First-principles data

CuIn3Sb2Te2 in P-4m2, #115, temperature: 300, mass of: Cu, mass: 107.9 by Boltzmann equation in PET-MAD, on a structure that the potential relaxed and DFT didn't, with Cu's mass set to 107.9 -> average lattice thermal conductivity at 300 K from the Boltzmann transport equation (machine-learned potential, mass of one element changed) 6.77 W m-1 K-1, maximum directional κ_lat at T = 300 K from the phonon BTE with an ML potential and an artificial mass for one element 7.04 W m-1 K-1, phonon thermal conductivity κ_ph in the lowest-κ direction at 300 K, from the Boltzmann equation with an ML potential and a modified mass for one element 6.22 W m-1 K-1, κ_L,max/κ_L,min at 300 K with the mass of one element altered (MLIP, BTE) 1.13, average isotopically pure lattice thermal conductivity at 300 K (BTE, machine-learning potential, atomic mass of one element changed) 6.82 W m-1 K-1, MLIP-BTE average phonon linewidth normalized by frequency at 300 K with mass substitution on one element 1.50 %